Calculated properties

## Hf(OH)₃-OHf(OH)₃ cluster model of HfO₂ at the second transition state of hafnium–oxygen bond scission by HF₂⁻ in aqueous medium, 6 further explicit waters, etchant at 1 mol/L, a path on which the metal first binds the new group; at this point: Hf-F forms
ωB97M-V/SMD//B3LYP-D4 results
Hf-O Wiberg bond order (bond to the leaving group): 0.52
IAO-derived charge of the hafnium center: 1.77 e
leaving-oxygen IAO charge: -0.81 e
WBI of the forming Hf–F bond: 0.10

## third transition state in the aqueous cleavage of the Hf-O bond of Hf(OH)3-OAl(OH)2(H2O) (a cluster model of doped or mixed HfO2) by HF2⁻, 3 further explicit waters, etchant at 1 mol/L, a path on which the metal first binds the new group; at this point: Hf-O breaks
ωB97M-V/SMD//B3LYP-D4 results
Hf-O Wiberg bond order (bond to the leaving group): 0.12

## second intermediate along the pathway by which H₃PO₄ breaks the Hf–O bond of Hf(OH)₃-OHf(OH)₃ (a cluster representing HfO₂) in water, 2 further explicit waters, etchant at 1 mol/L, a path on which the metal first binds the new group; at this point: with the bond whole and a new group other than water on the metal
ωB97M-V/SMD//B3LYP-D4 results
Hf-O Wiberg bond order (bond to the leaving group): 0.87
IAO-derived charge of the hafnium center: 1.70 e
leaving-oxygen IAO charge: -0.84 e

## first intermediate in the aqueous cleavage of the Hf-O bond of Hf(OSiH3)2(OH)-OSiH3 (a cluster model of a silicate of Hf) by HF2⁻, 3 further explicit waters, etchant at 1 mol/L, a path on which the metal first binds the new group; at this point: with the bond whole and a new group other than water on the metal
ωB97M-V/SMD//B3LYP-D4 results
Hf-O Wiberg bond order (bond to the leaving group): 0.62
IAO-derived charge of the hafnium center: 1.73 e
leaving-oxygen IAO charge: -0.98 e
WBI of the newly formed Hf–F bond: 0.63

## the first intermediate in the aqueous cleavage of the Hf-O bond of Hf(OH)3-OHf(OH)3 (a cluster model of HfO2) by HF2⁻ with NH4⁺, 3 further explicit waters, etchant at 1 mol/L, its parts already together, a path on which the metal first binds the new group; at this point: with the bond whole and a new group other than water on the metal
ωB97M-V/SMD//B3LYP-D4 results
Hf-O Wiberg bond order (bond to the leaving group): 0.45
IAO-derived charge of the hafnium center: 1.75 e
leaving-oxygen IAO charge: -0.82 e
WBI of the newly formed Hf–F bond: 0.61

## third transition state in the aqueous cleavage of the Hf-O bond of Hf(OH)3-OHf(OH)3 (a cluster model of HfO2) by HO2⁻ (keeping its O-O bond), 3 further explicit waters, etchant at 1 mol/L, a path on which the metal first binds the new group; at this point: H transfer
ωB97M-V/SMD//B3LYP-D4 results
Hf-O Wiberg bond order (bond to the leaving group): 0.42
IAO-derived charge of the hafnium center: 1.67 e
leaving-oxygen IAO charge: -0.83 e